According to DFT (PBEsol), GaTlZnSe2Te2 (C2, No. 5) has an average distance from the Tl site to its 4 nearest neighbors of 2.773 Å. At the r2SCAN meta-GGA level, TlHgCuTe3 (Cm, No. 8) shows an average distance from the Tl site to its 4 nearest neighbors of 2.907 Å.